First-principles data

[MACE-MPA-0 (machine-learned potential)] Al2Ti4HfC3 (space group R3m, no. 160), Zr substitutional on Hf (Zr(Hf)), substituted fraction x = 1/4: substitution energy = 0.04 eV
[r2SCAN meta-GGA] hexagonal Ga2S3, Co substitutional on Ga (Co(Ga)) (site 1 of 2), substituted fraction x = 1/12: substitution energy = 1.78 eV
[SG4] PbHg3Te4 (space group P-43m), Sb substituting for Pb, 1 in 4 (remark: doubtful): substitution energy = 0.79 eV
[PET-OMat-S (machine-learned potential)] chalcopyrite InCuTe2, Tl substitutional on In (Tl(In)), substituted fraction x = 1/10: substitution energy = 0.59 eV
[r2SCAN-L] Al3Zr5N (space group P63/mcm, no. 193), Ge substitutional on Al (Ge(Al)), substituted fraction x = 1/12 (remark: doubtful: it includes the strain energy of another functional's geometry): substitution energy = -1.00 eV
[r2SCAN+SOC] Zr3ScO (space group Pm-3m, no. 221), Bi substitutional on Sc (Bi(Sc)), substituted fraction x = 1/8 (remark: doubtful): substitution energy = 0.21 eV
[DFT (PBEsol)] CrFrN2 (space group Fd-3m, no. 227), Mn substitutional on Cr (Mn(Cr)), substituted fraction x = 1/8: substitution energy = 0.58 eV
[PET-OMat-S (machine-learned potential)] Al2Ca3Si2 (space group C2/m, no. 12), Zn substitutional on Al (Zn(Al)), substituted fraction x = 1/10: substitution energy = -0.02 eV
[r2SCAN+rVV10] VTa2O6 (space group P42/mnm, no. 136), Cl substitutional on O (Cl(O)) (site 2 of 2), substituted fraction x = 1/24 (remark: not the ground state; doubtful: it includes the strain energy of another functional's geometry): substitution energy = 4.34 eV
[DFT (PBEsol)] Al3Pt2 (space group P-3m1, no. 164), Zr substitutional on Pt (Zr(Pt)), substituted fraction x = 1/18: substitution energy = 4.38 eV
[DFT (PBEsol)] Au2CaSr2 (space group P4/mbm, no. 127), Sc substitutional on Ca (Sc(Ca)), substituted fraction x = 1/6: substitution energy = 0.59 eV
[r2SCAN+SOC] chalcopyrite ZnGeP2 (space group I-42d), Se substituting for Zn, 1 in 8: substitution energy = 3.19 eV
[DFT (PBEsol)] NaLaOsH6 (space group F-43m), Mg substituting for Na, 1 in 8: substitution energy = 0.94 eV
[PET-OMat-S (machine-learned potential)] rhombohedral BiAlO3 (space group R3c), Na substituting for Bi, 1 in 8: substitution energy = 1.41 eV
[HSE06+D3(BJ)] 1T-TiS2, Ge substitutional on Ti (Ge(Ti)), substituted fraction x = 1/9 (remark: doubtful: it includes the strain energy of another functional's geometry): substitution energy = 4.15 eV
[HSE06 hybrid DFT] AlCuIrHf (space group F-43m, no. 216), Zr substitutional on Hf (Zr(Hf)), substituted fraction x = 1/8: substitution energy = 0.01 eV
[r2SCAN meta-GGA] Ru2LaSrGe2 (space group P4mm, no. 99), Hf substitutional on La (Hf(La)), substituted fraction x = 1/4: substitution energy = 0.97 eV
[DFT-LDA] Pd2AuIn (space group P4/mmm), Cd substituting for Au, 1 in 8 (remark: doubtful: it includes the strain energy of another functional's geometry): substitution energy = -0.12 eV
[DFT (PBEsol)] CsRbCd2Sb2 (space group P4mm), Li substituting for Cd, 1 in 8: substitution energy = -0.51 eV
[r2SCAN+rVV10] TiPdGe (space group P31m), Cr substituting for Ti, 1 in 9: substitution energy = 1.59 eV
[r2SCAN meta-GGA] Al4Ir5Hf (space group P4/mmm, no. 123), Ru substitutional on Ir (Ru(Ir)) (13-fold site), substituted fraction x = 1/20: substitution energy = 0.71 eV
[PET-OMAD-S (machine-learned potential)] TiWSiC3 (space group P3m1, no. 156), Ge substitutional on C (Ge(C)) (next to 1 Ti and 3 W), substituted fraction x = 1/12: substitution energy = 1.57 eV
[DFT (PBEsol)] InPd3Mg4 (space group P4/mmm, no. 123), Al substitutional on Mg (Al(Mg)), substituted fraction x = 1/16: substitution energy = -0.27 eV
[r2SCAN meta-GGA] GaRu2Y5 (space group Fmmm, no. 69), Al substitutional on Ga (Al(Ga)), substituted fraction x = 1/4: substitution energy = 0.59 eV